compound  system  method  remark  surface stress along the 4.19 Å cell edge (tensile positive) [N/m]  surface stress τ transverse to the 4.19 Å unit-cell edge (τ > 0 tensile) [N/m]  magnitude of the surface shear stress along the 4.19 Å cell edge [N/m]
a free-standing (210) film of 5 cation layers cut from rock salt (Fm-3m) MgO  bare  r2SCAN+rVV10  not checked against measurements  5.43  -1.32  0.00